{"compound": "Ca2HoTaO6", "space_group": "P21/c", "method": "r2SCAN", "elastic tensor component C44 [GPa]": 87.2, "elastic tensor component C55 [GPa]": 75.3, "elastic tensor component C66 [GPa]": 95.9, "elastic tensor component C15 [GPa]": 0.6, "elastic tensor component C25 [GPa]": 13.1, "elastic tensor component C35 [GPa]": -17.1}